{"formula": "Cl_S + Cl_S defect pair, side by side in one S plane, in free-standing 1L 2H-MoS₂", "xc": "HSE06", "remark": "such values missed their lab check", "transition level above valence band (0/-1) [eV]": 2.35, "transition level below conduction band (0/-1) [eV]": -0.13, "transition level relative to the vacuum level (0/-1) [eV]": -4.03}
{"formula": "zircon (ZrSiO₄)", "case": "Bi-for-Si substitution (BiSi)", "xc": "HSE06", "remark": "spin-orbit coupling matters here, and is left out; the host's gap may be too narrow; this method missed its lab check", "transition level above valence band (+1/0) [eV]": 2.60, "transition level below conduction band (+1/0) [eV]": 3.86, "transition level above valence band (0/-1) [eV]": 2.87, "transition level below conduction band (0/-1) [eV]": 3.58}
{"formula": "wurtzite gallium nitride", "case": "As-B pair (AsN–BGa), M_tot = 0 μ_B at q = +2, M_tot = 1 μ_B at q = +1", "xc": "DD-r2SCAN", "transition level above valence band (+2/+1) [eV]": 0.61, "transition level below conduction band (+2/+1) [eV]": 3.08}
{"formula": "BiSbTe₃", "sg": "P2/m, monoclinic", "case": "vanadium-for-Sb substitution, alloy with ordered site occupancies", "xc": "r2SCAN+rVV10 with HSE06 band edges", "remark": "an unsure finite-size correction; spin-orbit coupling matters here, and is left out; less sure for a partly filled d or f shell; this method missed its lab check", "transition level above valence band (0/-1) [eV]": 0.09, "transition level below conduction band (0/-1) [eV]": 0.52}
{"formula": "cubic gallium arsenide", "case": "Zn-vacancy pair (ZnGa–VGa), M_tot = 1 μ_B at q = -1, M_tot = 0 μ_B at q = -2", "xc": "r2SCAN", "remark": "the same atoms are lower as another defect; the spin is unsure; the pair isn't bound at some charges; this method missed its lab check", "transition level above valence band (-1/-2) [eV]": 0.29, "transition level below conduction band (-1/-2) [eV]": 0.66}
{"formula": "ceria (cerium dioxide)", "sg": "Fm-3m", "case": "Pb atom occupying a Ce lattice site", "xc": "DD-RSH-CAM", "remark": "spin-orbit coupling matters here, and is left out; r2SCAN misplaces the host's 4f levels", "transition level above valence band (+2/0) [eV]": 1.82, "transition level below conduction band (+2/0) [eV]": 3.31, "transition level above valence band (0/-2) [eV]": 2.45, "transition level below conduction band (0/-2) [eV]": 2.68}
{"formula": "orthorhombic antimony selenide", "sg": "Pnma, orthorhombic", "case": "Gd-for-Sb substitution (GdSb), 4c site, 6-fold coordinated by selenium, average site–Se distance 2.95 Å", "xc": "DD-RSH-CAM", "remark": "the carriers may be the host's own; a charge may not be stable; 4f levels left out", "transition level above valence band (+2/0) [eV]": 0.30, "transition level below conduction band (+2/0) [eV]": 1.07, "transition level above valence band (0/-2) [eV]": 1.34, "transition level below conduction band (0/-2) [eV]": 0.03}
{"formula": "rhombohedral barium titanate", "sg": "R3m, rhombohedral", "case": "Sb-for-Ba substitution (SbBa)", "xc": "DD-RSH-CAM", "transition level above valence band (+3/+1) [eV]": 1.65, "transition level below conduction band (+3/+1) [eV]": 3.54}
{"formula": "zinc-blende boron phosphide", "case": "Br-for-P substitution (BrP)", "xc": "r2SCAN with HSE06 band edges", "transition level above valence band (+2/+1) [eV]": 0.87, "transition level below conduction band (+2/+1) [eV]": 1.10, "transition level above valence band (+1/0) [eV]": 1.49, "transition level below conduction band (+1/0) [eV]": 0.47}
{"formula": "one Ge atom incorporated in the a-SiC:H network with 42% H", "case": "mean over the most stable site of each cell", "xc": "r2SCAN+rVV10 on r2SCAN geometries", "remark": "not checked against measurements; the glass is a bond-switching model; charge or spin leaves the guest in some cells; a charge between them is left out, as it didn't stay on the guest; inside a band", "transition level above valence band (+2/0) [eV]": -0.05}
{"formula": "diamond cubic silicon", "sg": "Fd3̄m, cubic", "case": "Au-F pair (Au_{Si}–Fᵢ), lowest-energy structure taken separately for each charge", "xc": "HSE06", "remark": "the spin is unsure", "transition level above valence band (+1/0) [eV]": 0.40, "pressure coefficient of the transition level's height above the valence band (+1/0) [meV/GPa]": 8, "pressure coefficient of the transition level's depth below the conduction band (+1/0) [meV/GPa]": -25}
{"formula": "ordered Ga₀.₈₇₅Al₀.₁₂₅As", "sg": "F4̄3m, cubic", "case": "interstitial P (Pᵢ), alloy with ordered site occupancies", "xc": "r2SCAN with HSE06 band edges", "remark": "a lower state may be missing; spin-orbit coupling matters here, and is left out; a charge may not be stable", "transition level above valence band (+1/0) [eV]": 0.72, "transition level below conduction band (+1/0) [eV]": 0.77, "transition level above valence band (0/-1) [eV]": 0.85, "transition level below conduction band (0/-1) [eV]": 0.63}